VMoN2 in #194, no spin by r2SCAN → shear modulus 276 GPa, Young's modulus 661 GPa
ZnGaAsPo in #160 by r2SCAN → shear modulus 29 GPa, Young's modulus 74 GPa
Ru2O3 in #167 by r2SCAN → shear modulus 60.1 GPa, Young's modulus 168 GPa
Sr3Tc4O12 in #166 by r2SCAN → shear modulus 97 GPa, Young's modulus 250 GPa